Task: estimate the GGA-PBEsol result for AgO3S (space group P21/m, No. 11) (remark: without LO-TO splitting).
Answer: highest phonon wavenumber at q = 0 (without LO–TO splitting) 1094 cm-1

When unstrained SZr (NaCl type, Fm-3m) is measured, the band gap is 0 eV (a metal, no gap).
Q: What does rev-vdW-DF2 give for SZr (space group P4/nmm, No. 129) (under biaxial strain of -1.6% in the (110) plane)?
A: The calculated energy band gap is 0.00 eV.

Q: What does rVV10 give for GeTe3Y (space group P-31m, No. 162)?
A: The volume is 34.3 Å³/atom.

Q: What does GW (G₀W₀@r²SCAN) give for CCa2O4 (space group Pnma, No. 62) (constrained to the Ca2SiO4 lattice)?
A: The calculated energy band gap is 5.52 eV.